According to r²SCAN+rVV10, the initially bare monoclinic ZrO2 (-111) surface at a HCl coverage of 5.3 nm⁻² (A = 1.33 nm² per surface cell) (remark: a rebuilt layer, which a real surface needn't reach; from a provisional projection) has a mean H-O ICOHP (added H bonded to 1 O) of -8.90 eV and a mean H-O bond order ICOBI (added H bonded to 1 O) of 0.72.
According to r²SCAN+rVV10, an α-cristobalite SiO2(101) surface carrying 4.9 fluorine atoms per nm² that has then adsorbed 0.6 HF per nm² (A = 1.63 nm² per surface cell) (remark: a rebuilt layer, which a real surface needn't reach; from a provisional projection) has a mean H-O ICOHP (added H bonded to 1 O) of -9.13 eV and a mean H-O bond order ICOBI (added H bonded to 1 O) of 0.79.
According to r²SCAN+rVV10, an otherwise bare Y2O3(111) slab in the bixbyite structure carrying 6.2 adsorbed HF per nm² (A = 1.94 nm² per surface cell) (remark: a rebuilt layer, which a real surface needn't reach; from a provisional projection) has a mean H-O ICOHP (added H bonded to 1 O) of -9.31 eV and a mean H-O bond order ICOBI (added H bonded to 1 O) of 0.80.
According to r²SCAN+rVV10, initially bare amorphous-phase InGaZnO4 after a surface uptake of 15.5 × 10¹⁴ H atoms/cm² (A = 1.16 nm² per surface cell) (remark: a rebuilt layer, which a real surface needn't reach; electrons probably enter the slab's conduction band, so it's sensitive to the cell and method; from a provisional projection; one patch of a glass that a learned potential made) has a mean H-O ICOHP (added H bonded to 1 O) of -9.25 eV and a mean H-O bond order ICOBI (added H bonded to 1 O) of 0.74.
At the r²SCAN+rVV10 level, pristine rutile TiO2(110) after adsorption of 7.8 HBr/nm² (A = 1.15 nm² per surface cell) (remark: from a provisional projection; sensitive to the slab's thickness) shows a mean H-O ICOHP (added H bonded to 1 O) of -8.75 eV and a mean H-O bond order ICOBI (added H bonded to 1 O) of 0.69.
According to r²SCAN+rVV10, HF-adsorbed fluorinated wurtzite ZnO(0001) (5.5 HF/nm² on a surface with 5.6 bridging F/nm²) (A = 1.08 nm² per surface cell) (remark: a rebuilt layer, which a real surface needn't reach; from a provisional projection; the polar slab has an unscreened field) has a mean H-O ICOHP (added H bonded to 1 O) of -9.33 eV and a mean H-O bond order ICOBI (added H bonded to 1 O) of 0.81.
According to r²SCAN+rVV10, hydroxylated β-Ga2O3(010) (5.8 terminal and 5.8 bridging OH/nm²) after adsorption of 1.5 HF/nm² (A = 1.37 nm² per surface cell) (remark: from a provisional projection) has a mean H-O ICOHP (added H bonded to 1 O) of -9.24 eV and a mean H-O bond order ICOBI (added H bonded to 1 O) of 0.75.
According to r²SCAN+rVV10, hydroxylated bixbyite In2O3(111), with 3.4 bridging OH per nm², after adsorbing 3.4 HF per nm² (1.78 nm² cell) (remark: a rebuilt layer, which a real surface needn't reach; from a provisional projection) has a mean H-O ICOHP (added H bonded to 1 O) of -9.08 eV and a mean H-O bond order ICOBI (added H bonded to 1 O) of 0.75.
According to r²SCAN+rVV10, hydroxylated monoclinic HfO2(-111), with 2.3 terminal OH and 2.3 bridging OH per nm², after adsorbing 0.8 HCl per nm² (1.31 nm² cell) (remark: from a provisional projection) has a mean H-O ICOHP (added H bonded to 1 O) of -8.41 eV and a mean H-O bond order ICOBI (added H bonded to 1 O) of 0.65.
At the r²SCAN+rVV10 level, a rearranged configuration of a-Al2O3 with surface OH after HF adsorption at 5.4 molecules/nm² (A = 1.11 nm² per surface cell) (remark: a rebuilt layer, which a real surface needn't reach; from a provisional projection; one patch of a glass that a learned potential made) shows a mean H-O ICOHP (added H bonded to 1 O) of -9.13 eV and a mean H-O bond order ICOBI (added H bonded to 1 O) of 0.73.
According to r²SCAN+rVV10, a rearranged form of amorphous Ta2O5 with OH, after adsorbing 1.6 HF per nm² (1.27 nm² cell) (remark: from a provisional projection; one patch of a glass that a learned potential made) has a mean H-O ICOHP (added H bonded to 1 O) of -9.31 eV and a mean H-O bond order ICOBI (added H bonded to 1 O) of 0.75.
According to r²SCAN+rVV10, the GaN(0001) surface precovered with 3/4 ML OH and 1/4 ML H2O atop Ga, with 7.6 HF per nm² then adsorbed (A = 1.05 nm² per surface cell) (remark: a rebuilt layer, which a real surface needn't reach; from a provisional projection; the polar slab has an unscreened field; the starting surface has a lower form) has a mean H-O ICOHP (added H bonded to 1 O) of -8.81 eV and a mean H-O bond order ICOBI (added H bonded to 1 O) of 0.72.